First-principles data

## Al3Ir (space group P63/mmc), free-standing 1.49 nm thick (11-20) film, 7 atomic layers, 300 K, current along [0001]
PBEsol + non-self-consistent spin-orbit coupling on rescaled r2SCAN geometries results
remark: not checked against measurements
ballistic conductance per width: 3.83 G₀/nm
ballistic conductance per cross-sectional area: 0.199 ×10¹⁵ S/m²
ratio to the bulk's ballistic conductance per area: 0.525
ratio to the bulk's conductivity (at the same constant relaxation time): 0.440

## trigonal Pt2Al3 (space group P-3m1), unsupported (01-12) film with a thickness of 1.06 nm, made, 15 atomic layers, 300 K, current along [2-1-10]
DFT (r2SCAN) results
remark: not checked against measurements
ballistic conductance per width: 6.52 G₀/nm
ballistic conductance per cross-sectional area: 0.478 ×10¹⁵ S/m²
ratio to the bulk's ballistic conductance per area: 0.988
ratio to the bulk's conductivity (at the same constant relaxation time): 0.766

## cubic silver (space group Fm-3m), unsupported (111) film with a thickness of 0.71 nm, made, 3 atomic layers, with 6.9 N atoms/nm² adsorbed in an ordered layer on the top face, 300 K, current along [1-21]
RPBE on rescaled r2SCAN geometries results
remark: not checked against measurements
ballistic conductance per width: 3.54 G₀/nm
ballistic conductance per cross-sectional area: 0.376 ×10¹⁵ S/m²
ratio to the bulk's ballistic conductance per area: 0.453
ratio to the bulk's conductivity (at the same constant relaxation time): 0.225
ratio to the clean film's ballistic conductance (along the same crystal direction): 0.434

## tetragonal niobium arsenide (space group I41md), unsupported (112) film with a thickness of 1.13 nm, made, 10 atomic layers, unlike faces with the top one Nb-terminated, with 3.2 O atoms/nm² adsorbed in an ordered layer on the top face, 300 K, current along [1-10]
DFT (r2SCAN) results
remark: not checked against measurements; magnetic here, unlike the bulk, perhaps spuriously; functionals differ widely on its moments; very sensitive to the Fermi level
ballistic conductance per width: 0.383 G₀/nm
ballistic conductance per cross-sectional area: 0.0262 ×10¹⁵ S/m²
ratio to the bulk's ballistic conductance per area: 0.466
ratio to the bulk's conductivity (at the same constant relaxation time): 0.134
share of the ballistic conductance in the majority spin channel: 75 %
ratio to the clean film's ballistic conductance (along the same crystal direction): 0.538